With r²SCAN+rVV10, we obtain for the ordered Cd₀.₅Zn₀.₅Te₀.₅Se₀.₅ (010) surface (Cc, No. 9) (top layer CdTe, then ZnSe, from the bulk band edges) an electron affinity of 4.30 eV.
With HSE06, we obtain for Mo on Ta's site in Ta3N5 (Cmcm) (site 8f at 0 0.13 0.56) an emission width at 300 K (hole capture at charge 0) of 0.52 eV.
Calculations on a dilute Co solute in Ru4Al3B2 (P4/mmm) with r²SCAN (remark: it replaces Ru; with a chemical potential of -0.92 eV for the replaced atom) yield a heat of solution from its element of -0.53 eV.
Calculations on the yttrium vacancy in BiY₃Se₆ (P2₁/m, No. 11) (2e site, x = 0.34, y = 0.25, z = 0.92, in the growth limit that most favours the defect) with r²SCAN+rVV10 with HSE06 band edges (remark: further charges may be stable) yield a formation energy with Fermi level at valence band top (charge +3) of 0.49 eV, a formation energy with Fermi level at valence band top (charge +1) of 1.28 eV, a formation energy with Fermi level at valence band top (charge 0) of 2.69 eV, a formation energy with Fermi level at valence band top (charge -1) of 2.81 eV and a formation energy with Fermi level at valence band top (charge -3) of 4.05 eV.
Calculations on the YSi₃ (101) surface (I4/mmm, No. 139) (top layer half a layer of Si, then Y) with r²SCAN yield a surface energy of 0.89 J/m².
Calculations on the SnZnCa (10-10) surface (P6₃mc, No. 186) (top layer 2 Ca, then ZnSn and, on the other side, top layer ZnSn, then ZnSn) with r²SCAN yield a mean surface energy of 1.15 J/m² and a mean tensile surface stress averaged over directions of 0.3 N/m.
With r²SCAN+rVV10 with HSE06 band edges, we obtain for a tellurium-on-cadmium antisite defect in Zn₂CdTe₃ (Cc, No. 9) a unpaired electrons (charge +2) of 0.00, a unpaired electrons (charge +1) of 1, a unpaired electrons (charge 0) of 0.00, a unpaired electrons (charge -1) of 1 and a unpaired electrons (charge -2) of 0.00.
Calculations on a copper-on-gallium antisite defect in ordered CuGa₀.₅Al₀.₅Te₂ (I-4, No. 82) (at the chemical potential limit most favorable to the defect) with r²SCAN+rVV10 with HSE06 band edges (remark: further charges may be stable) yield a formation energy with Fermi level at valence band top (charge -2) of 1.61 eV.
With r²SCAN+rVV10 with HSE06 band edges, we obtain for N on S's site in TlGeS2 (Pnma) (site 8d at 0.16 0.5 0.65) a transition level above valence band (0/-1) of 0.59 eV and a transition level below conduction band (0/-1) of 1.52 eV.
With r²SCAN, we obtain for the FeLaGe₃ (100) surface (I4mm, No. 107) (top layer FeLaGe3, then FeLaGe3) a surface energy of 0.96 J/m².
With r²SCAN, we obtain for the TaZr₅N₆ (001) surface (C2/m, No. 12) (top layer 3 N, then Zr₂Ta and, on the other side, top layer 3 Zr, then 3 N) a mean surface energy of 2.60 J/m² and a mean tensile surface stress averaged over directions of -0.9 N/m.
With DD-RSH-CAM, we obtain for the sulfur vacancy in ordered Mg₀.₈Cd₀.₂S (I-4m2, No. 119) (Wyckoff position 4f (0, 0.5, 0.05)) a transition level above valence band (+2/0) of 2.49 eV, a transition level below conduction band (+2/0) of 2.24 eV, a transition level above valence band (0/-1) of 4.54 eV and a transition level below conduction band (0/-1) of 0.19 eV.
With r²SCAN, we obtain for the Fe₂ScSi₂ (100) surface (Pbcm, No. 57) (top layer Si, then Fe) an outer atoms move out from slab middle (Si) of 0.12 Å.
With r²SCAN+rVV10, we obtain for the GaY₃S (130) surface (Cmcm, No. 63) (top layer YGa, then 2 Y) a work function of 3.33 eV.
Calculations on a dysprosium-on-indium substitution in ordered In₀.₁₂₅Al₀.₈₇₅N (Cm, No. 8) with r²SCAN with HSE06 band edges (remark: 4f levels left out) yield a transition level above valence band (+1/0) of 0.60 eV and a transition level below conduction band (+1/0) of 3.93 eV.
Calculations on an antimony-on-tin substitution in SnIn₂ZnP₄ (I-42m, No. 121) (at the chemical potential limit most favorable to the defect) with r²SCAN with HSE06 band edges yield a formation energy with Fermi level at valence band top (charge +1) of 0.23 eV, a formation energy with Fermi level at valence band top (charge 0) of 1.39 eV and a formation energy with Fermi level at valence band top (charge -1) of 2.93 eV.